Calculated properties

AlCuSSe (space group Cc), P1 order with 67% unlike pairs by mBEEF (remark: doubtful: it includes the strain energy of another functional's geometry) -> configurational energy (I212121 ordering taken as zero) -2.900 meV per atom